DFT results

Formula  Space group  Case  Functional  Result
Mg6SSe2Te3  #6  -  r²SCAN  lowest q = 0 optical phonon frequency ν_opt (minus sign if imaginary) 41.34 cm⁻¹; average high-frequency dielectric constant 4.627; directionally averaged long-wavelength refractive index 2.151
PoO2  #225  +1% biaxial strain in the (001) plane  SOGGA  lowest q = 0 optical phonon frequency ν_opt (minus sign if imaginary) 117.5 cm⁻¹
Nb6MoSn  #200  -  PET-MAD-S 1.6 (machine-learned potential)  lowest q = 0 optical phonon frequency ν_opt (minus sign if imaginary) 103.0 cm⁻¹
SrCaPt3Zn  #160  at 15 GPa  r²SCAN  lowest q = 0 optical phonon frequency ν_opt (minus sign if imaginary) 81.01 cm⁻¹
LaIrZn  #187  -  SOGGA  lowest q = 0 optical phonon frequency ν_opt (minus sign if imaginary) 72.96 cm⁻¹
stannite Cu2ZnSnS4  -  +0.75% uniaxial strain along [100]  N12  lowest q = 0 optical phonon frequency ν_opt (minus sign if imaginary) 78.34 cm⁻¹
Zr5Zn  #123  -  PET-MAD-S 1.6 (machine-learned potential)  lowest q = 0 optical phonon frequency ν_opt (minus sign if imaginary) 75.57 cm⁻¹
CsNa2CuO2  I4/mmm  -  AM05  lowest q = 0 optical phonon frequency ν_opt (minus sign if imaginary) 42.08 cm⁻¹
CuAsSe  #62  -  r²SCAN  lowest q = 0 optical phonon frequency ν_opt (minus sign if imaginary) 37.74 cm⁻¹; direction-averaged lattice contribution to the thermal conductivity at room temperature 7.032 W/m-K; average κL at room temperature (isotopically pure) 7.101 W/m-K
TaNb3Mo2C3  P3m1  -  PBEsol  lowest q = 0 optical phonon frequency ν_opt (minus sign if imaginary) 64.57 cm⁻¹; basal-plane resistivity due to electron-phonon scattering at room temperature 22.64 μΩ·cm; phonon contribution to the c-axis resistivity at room temperature 22.66 μΩ·cm; EPC constant λ 0.332; mean free path of electrons at room temperature 7.367 nm
MgCa2F6  #162  -  r²SCAN  lowest q = 0 optical phonon frequency ν_opt (minus sign if imaginary) -75.81 cm⁻¹; average high-frequency dielectric constant 2.075; directionally averaged long-wavelength refractive index 1.440; ne − no -0.040
AuCd-type MoPt  -  +1% uniaxial strain along [001]  PET-MAD-S 1.6 (machine-learned potential)  lowest q = 0 optical phonon frequency ν_opt (minus sign if imaginary) 88.96 cm⁻¹